First-principles data

* ScTaPbGe3 (C2): PET-OMAD-S (machine-learned potential) (remark: doubtful: the cell and its end members may not have kept one structure) ΔE$_{mix}$ vs. F222 ScTaGe$_{4}$ and F222 ScTaPb$_{4}$ 105.6 meV atom⁻¹